{"compound": "clean (0001) surface of ruthenium", "system": "reaction HfCl4 → HfCl3* + Cl* at a full inhibitor layer of N,N-dimethylaniline (bound by PhNMe2 → C8H10N* + ½ H2; 1.9 per nm²), 1.57 nm² cell, gas at 10 Pa", "method": "transition-state theory on r2SCAN+rVV10", "remark": "not checked against measurements; from a constrained structure, not a true saddle; the inhibitors move aside, over an unknown barrier; the product can fall back, so it assumes a further step that takes 1 s; the top may be a constrained point on the way into the layer; with estimated vibrations", "log10 of the net rate per site in s⁻¹, ignoring competing reactions (150 °C)": -13.1, "log10 of the net rate per site in s⁻¹, ignoring competing reactions (250 °C)": -13.1, "log10 of the net rate per site in s⁻¹, ignoring competing reactions (350 °C)": -13.1}
{"compound": "pristine TiN(100)", "system": "reaction [C4H7O]* + Hf(NMe2)4 → NMe2* + [C4H7O]Hf(NMe2)3* (Hf(NMe2)4 = tetrakis(dimethylamido)hafnium) at a full inhibitor layer of butanal (bound by butanal → C4H7O* + ½ H2; 5.6 per nm²), less one molecule per cell,, 1.78 nm² cell, gas at 10 Pa", "method": "transition-state theory on rev-vdW-DF2//r2SCAN+rVV10", "remark": "not checked against measurements; an unconfirmed saddle; the product can fall back, so it assumes a further step that takes 1 s; with estimated vibrations", "log10 of the net rate per site in s⁻¹, ignoring competing reactions (150 °C)": -33.4, "log10 of the net rate per site in s⁻¹, ignoring competing reactions (250 °C)": -31.1, "log10 of the net rate per site in s⁻¹, ignoring competing reactions (350 °C)": -29.5}
{"compound": "amorphous SiO2 with 4.1 OH per nm²", "system": "reaction [C5H13O2Si]* + Ru(tmm)(CO)3 → [C5H13O2Si]Ru(tmm)(CO)2* + CO (Ru(tmm)(CO)3 = tricarbonyl(trimethylenemethane)ruthenium) at a full inhibitor layer of trimethoxy(propyl)silane (bound by Si(nPr)(OMe)3 + H* → SiC5H13O2* + CH4O; 2.8 per nm²), less one molecule per cell,, 1.45 nm² cell, gas at 10 Pa", "method": "transition-state theory on optB88-vdW//r2SCAN+rVV10", "remark": "not checked against measurements; an unconfirmed saddle; one patch of a glass that a learned potential made; the slab has a lower form; with estimated vibrations", "log10 of the net rate per site in s⁻¹, ignoring competing reactions (150 °C)": -14.1, "log10 of the net rate per site in s⁻¹, ignoring competing reactions (250 °C)": -11.7, "log10 of the net rate per site in s⁻¹, ignoring competing reactions (350 °C)": -10.0}
{"compound": "a-TiO2 with an OH site density of 4.1 sites/nm²", "system": "reaction MoCl5 → MoCl4* + Cl* at a full inhibitor layer of butylphosphonic acid (bound by BuPO3H2 + OH* → PC4H10O3* + H2O; 3.4 per nm²), 1.46 nm² cell, gas at 10 Pa", "method": "transition-state theory on optB88-vdW//r2SCAN+rVV10", "remark": "not checked against measurements; a higher saddle may lie on the way; a product has no bond to the surface, and might desorb; a surface atom is drawn up, over an unknown barrier; an unconfirmed saddle; one patch of a glass that a learned potential made; the product can fall back, so it assumes a further step that takes 1 s; with estimated vibrations", "log10 of the net rate per site in s⁻¹, ignoring competing reactions (250 °C)": -7.5, "log10 of the net rate per site in s⁻¹, ignoring competing reactions (400 °C)": -6.8, "log10 of the net rate per site in s⁻¹, ignoring competing reactions (550 °C)": -8.0}
{"compound": "a-Al2O3 with an OH site density of 7.2 sites/nm²", "system": "reaction [C2F3O2]* + MoO2Cl2 → Cl* + [C2F3O2]MoO2Cl* at a full inhibitor layer of CF3COOH (bound by CF3COOH + OH* → C2O2F3* + H2O; 3.6 per nm²), less one molecule per cell,, 1.11 nm² cell, gas at 10 Pa", "method": "transition-state theory on HSE06-D3(BJ)//r2SCAN+rVV10", "remark": "not checked against measurements; in the adsorbed product the ligand only bridges to the surface; one patch of a glass that a learned potential made; the product can fall back, so it assumes a further step that takes 1 s; the slab has a lower form; with estimated vibrations", "log10 of the net rate per site in s⁻¹, ignoring competing reactions (250 °C)": -16.0, "log10 of the net rate per site in s⁻¹, ignoring competing reactions (400 °C)": -15.7, "log10 of the net rate per site in s⁻¹, ignoring competing reactions (550 °C)": -15.5}
{"compound": "amorphous Si3N4 with 4.3 NH2 and 4.3 NH per nm²", "system": "reaction Mo(CO)6 → Mo(CO)5* + CO at a full inhibitor layer of acetic acid (bound by AcOH + NH2* → C2H3O2* + NH3; 4.3 per nm²), 1.16 nm² cell, gas at 10 Pa", "method": "transition-state theory on rev-vdW-DF2//r2SCAN+rVV10", "remark": "not checked against measurements; its edge-sharing tetrahedra may be unusually reactive; one patch of a glass that a learned potential made; the slab has a lower form; with estimated vibrations", "log10 of the net rate per site in s⁻¹, ignoring competing reactions (150 °C)": -19.7, "log10 of the net rate per site in s⁻¹, ignoring competing reactions (250 °C)": -16.0, "log10 of the net rate per site in s⁻¹, ignoring competing reactions (350 °C)": -13.5}
{"compound": "(2×1)-O/W(110) with 1/2 ML of O at 3-fold sites", "system": "reaction aniline → NHPh* + H* (by N-H scission, with the H going to the surface's O), 1.13 nm² cell, gas at 10 Pa", "method": "transition-state theory on r2SCAN+rVV10", "remark": "this method missed its lab check on sticking probabilities; the product can fall back, so it assumes a further step that takes 1 s; with estimated vibrations", "log10 of the net rate per site in s⁻¹, ignoring competing reactions (150 °C)": -5.8, "log10 of the net rate per site in s⁻¹, ignoring competing reactions (250 °C)": -6.7, "log10 of the net rate per site in s⁻¹, ignoring competing reactions (350 °C)": -7.9, "log10 of the net rate per site in s⁻¹, ignoring competing reactions (450 °C)": -8.8}
{"compound": "a-HfO2 with an OH site density of 6.7 sites/nm²", "system": "reaction SiMe2(NMe2)2 → SiMe2(NMe2)* + NMe2* (SiMe2(NMe2)2 = bis(dimethylamino)dimethylsilane), 1.19 nm² cell, gas at 10 Pa", "method": "transition-state theory on HSE06-D3(BJ)//r2SCAN+rVV10", "remark": "r2SCAN+rVV10 missed its lab check on sticking probabilities; one patch of a glass that a learned potential made; other bonds change too; the product can fall back, so it assumes a further step that takes 1 s; with estimated vibrations", "log10 of the net rate per site in s⁻¹, ignoring competing reactions (150 °C)": -7.4, "log10 of the net rate per site in s⁻¹, ignoring competing reactions (250 °C)": -9.2, "log10 of the net rate per site in s⁻¹, ignoring competing reactions (350 °C)": -10.6, "log10 of the net rate per site in s⁻¹, ignoring competing reactions (450 °C)": -11.6}